Compound; Space group; System; Method; Result
gallium nitride (GaN); -; complex formed by Li in an interstitial position and Ca incorporated on the Ga sublattice, charge 0, atom: N with 1 Li at 1.85 Å, 3 Ga at 1.93 to 1.94 Å and 1 Ca at 2.23 Å, 1.9 Å from the defect; r2SCAN; "N Bader charge q (ground state) -1.72 e; Δq_Bader(N) relative to the pristine bulk -0.11 e"
wurtzite AlN; P63mc; Ge on Al's site next to Mg on Al's site, charge 0; r2SCAN; "net atomic charge from Bader analysis for one N atom 1.1 Å from the center of the defect -2.10 e; net atomic charge from Bader analysis for one N atom 2.4 Å from the center of the defect -2.15 e; partial charge q from Bader analysis of one N atom 2.5 Å away from the defect center, the lower in signed value of 2 types there -2.38 e; Bader charge of one N atom 2.5 Å from the defect center (higher value of the 2 types at that distance) -2.15 e; net atomic charge from Bader analysis for one N atom 2.6 Å from the center of the defect -2.39 e; net atomic charge from Bader analysis for one Al atom 2.7 Å from the center of the defect 2.41 e"